First-principles data

Compound & Case & Functional & Remark & Result \\
\hline
a-SiO₂ (4.1 OH/nm²) & bis(cyclopentadienyl)ruthenium adsorbed on a full inhibitor layer of bis(dimethylamino)dimethylsilane (bound by SiMe2(NMe2)2 + H* → SiC4H12N* + C2H7N; 2.1 per nm²), lateral cell area: 1.45 nm² & transition-state theory on ωB97M-V//r2SCAN+rVV10 & not checked against measurements; one patch of a glass that a learned potential made; the slab has a lower form; with estimated vibrations & Arrhenius desorption activation energy of the intact molecule at 250 °C 0.71 eV; log10 of the first-order rate constant for molecular desorption in s⁻¹ at 150 °C 7.9; log10 of the first-order rate constant for molecular desorption in s⁻¹ at 250 °C 9.5; log10 of the first-order rate constant for molecular desorption in s⁻¹ at 350 °C 10.6 \\
a-Si₃N₄ with 4.3 NH₂/nm² and 4.3 NH/nm² & tricarbonyl(cycloheptatriene)molybdenum adsorbed on a full inhibitor layer of acetylacetone (enol) (bound by Hacac + NH2* → C5H7O2* + NH3; 3.4 per nm²), lateral cell area: 1.16 nm² & transition-state theory on HSE06-D3(BJ)//r2SCAN+rVV10 & not checked against measurements; one patch of a glass that a learned potential made; the slab has a lower form; with estimated vibrations & Arrhenius desorption activation energy of the intact molecule at 250 °C 0.54 eV; log10 of the first-order rate constant for molecular desorption in s⁻¹ at 150 °C 11.5; log10 of the first-order rate constant for molecular desorption in s⁻¹ at 250 °C 12.8 \\